{"compound": "As segregant at the N-terminated Cu(111)/TiN(111) coincidence interface", "system": "energetically preferred site, 0.66 nm² of interface per solute atom, 4:3 surface cells matched at 30°, mismatch strain of -2.4% and -2.4% taken up by TiN", "method": "r2SCAN meta-GGA", "remark": "an idealized interface, with no sites tried inside the TiN", "nearest Cu neighbour distance from the As solute [Å]": 2.44, "Q_Bader(As solute) [e]": -0.36, "atomic volume of the As solute (Voronoi) [Å³]": 11.8}